DFT results

(010) orthorhombic PtSi surface, t_film = 3.6 Å
functional: DFT-PBE
remark: doubtful
D(E) averaged from about 0.4 eV below to about 0.4 eV above E_F: 0.549 states/eV per atom

hexagonal WN (P6₃/mmc)
functional: DFT-PBE
D(E) averaged from about 0.4 eV below to about 0.4 eV above E_F: 0.409 states/eV per atom